With r2SCAN+U+rVV10, we obtain for ordered W0.5Mo0.5Cl3 (space group No. 5) a net magnetic moment of 0.00 μB/atom.
With rev-vdW-DF2, we obtain for TlLu2AsSe2 (space group No. 164) a net magnetic moment of 0.00 μB/atom.
Calculations on PbBiO2F (space group No. 156) with rev-vdW-DF2 yield a formation energy of -1.63 eV/atom.
With r²SCAN, we obtain for the radium barium tungsten oxide Ra2BaWO6 (space group No. 87) a volume of 17.5 Å³/atom.
With r²SCAN, we obtain for the nickel manganese fluoride NiMnF6 (space group No. 148) a density of 4.14 g/cm³, an energy above competing phases of -83 meV/atom and a cohesive energy of 4.17 eV/atom.
With DD-r2SCANH with spin-orbit coupling, we obtain for Na2SrP4O12 (space group No. 125) a computed band gap of 10.06 eV.
With r²SCAN, we obtain for the barium magnesium beryllium fluoride BaMgBeF6 (space group No. 216) a net magnetic moment of 0.00 μB/atom.
Calculations on the rhenium cobalt beryllium silicide Re2Co2BeSi (space group No. 12) with r²SCAN yield a net magnetic moment of 0.00 μB/atom.
With r2SCAN+U, we obtain for LiVSiO5 (space group Cmme) a net magnetic moment of 0.00 μB/atom.
Calculations on Co2Ga2Se2S3 (space group No. 164) with r²SCAN yield a net magnetic moment of 0.00 μB/atom.
With r2SCAN+rVV10, we obtain for YTi6Cl16 (space group P-3m1) a volume of 21.7 Å³/atom.
Calculations on CuZnBeBS4 (space group No. 82) (NM calculation) with GGA-PBE yield a shear modulus of 53 GPa and a Young's modulus of 134 GPa.